We ran ωB97M-V/SMD//B3LYP-D4 with no outer waters on the [TiO(H3SiO4)2(H2O)3] species in an aqueous medium (distorted octahedral, singlet, ligand bound by 2 O, protonated at O ×6; ligand, in any protonation state: silicate) and found that its lowest Wiberg bond order from Ti to the ligand's O is 0.68, its highest Wiberg bond order from Ti to the ligand's O is 0.69, its Wiberg bond index (WBI) of the Ti–oxo bond is 1.89, its smallest Wiberg bond order among the Ti–OH2 bonds is 0.10 and its maximum titanium–water bond order (Wiberg) is 0.30.